Calculated properties

| crystal | space group | theory | states at the Fermi level per eV per atom of its element (La 5d) | states at the Fermi level per eV per atom of its element (La 4f) | states at the Fermi level per eV per atom of its element (Rh 4d) | states at the Fermi level per eV per atom of its element (Pd 4d) | states at the Fermi level per eV per atom of its element (Au 5d) |
|---|---|---|---|---|---|---|---|
| AuPdRhLa | Pmmm | r²SCAN | 0.28 | 0.029 | 0.48 | 0.13 | 0.043 |